First-principles data

Zn3Ga2Si3N8 (Cmm2), Al at the Zn position (4-fold site), 1 in 6; B3PW91; calculated HOMO-LUMO energy gap ΔEHL 0.000 eV
GaSF, 2D sheet; r2SCAN+D4 (remark: doubtful); E_vac − E_VBM 7.37 eV
BaSr3Pd (I4mm), (100) surface, 9.1 Å film; DFT-PBEsol; calculated band gap 0.00 eV
SrPt4Ga2 (P42/mnm), (001) surface, 8.0 Å film; DFT-PBEsol; E_surf 1.59 J/m^2
MgZn3S2Te2 (Pm); DFT-HSE06; CBM effective mass 0.18 m₀
MgTi3C (Pm-3m), Sn at the Mg position, 1 in 8; DFT (LDA) (remark: doubtful: it includes the strain energy of another functional's geometry); ΔE_sub -2.03 eV
Mg2Zn3Se4Te (R3m); HSEsol+SOC; CBM effective mass 0.14 m₀
CoIn6Bi2 (P-62m), (10-10) surface, 13.8 Å film; MACE-MPA-0 (machine-learned potential); E_surf 0.26 J/m^2